1. clean Al(111) surface, surface Al atom (bonded to 7 Al, and to C of the adsorbate; 0.3 Å above the adsorbate-free surface's top heavy atom) beside the adsorbed product of the step RuCp2 → Ru(C5H5)* + C5H5*, θ = 0.91 nm⁻²: r2SCAN+rVV10 (remark: the product may have lower forms) shortest bond length Al-Al 2.76 Å, longest bond length Al-Al 2.97 Å, bond length Al-C (to the adsorbate) 2.35 Å